Computed values

Crystal  Space group  Theory  Remark  Alloy formation enthalpy from the Pm-3m parent compounds BaTiO3 and BaTiS3 [meV per atom]
BaTiSO2  P4/mmm, #123  r²SCAN  doubtful: the cell and its end members may not have kept one structure  257.6